DFT results

compound & space group & functional & density [g/cm³] & mean distance to the nearest neighbour [Å] & lattice constant a [Å] & lattice constant c [Å] & mean distance from the W site to its 6 nearest neighbours [Å] \\
\hline
Se$_6$SnWZr & P3m1 & rev-vdW-DF2 & 6.726 & 2.660 & 3.672 & 18.34 & 2.607 \\